DFT results

Calculations on a random atom in low-density a-InGaZnO₄ (ρ = 5.53 g/cm³) (defect-free) with LAK ΔSCF on r2SCAN geometries (remark: not checked against measurements; a learned potential made the glass) yield a core-level In 3d binding-energy shift (relative to its element's mean in the defect-free film, mean over 16 sites) of 0.01 eV, a core-level In 3d binding-energy shift (relative to its element's mean in the defect-free film, lowest of 16 sites) of -0.42 eV, a core-level In 3d binding-energy shift (relative to its element's mean in the defect-free film, highest of 16 sites) of 0.31 eV, a scatter (1σ) of the core-level In 3d binding-energy shift (over 16 sites) of 0.18 eV, a core-level In 3d binding-energy shift (relative to its element's mean in the defect-free film, mean over the 6 sites where it's bonded to 5 O) of 0.05 eV and a core-level In 3d binding-energy shift (relative to its element's mean in the defect-free film, mean over the 10 sites where it's bonded to 6 O) of -0.01 eV.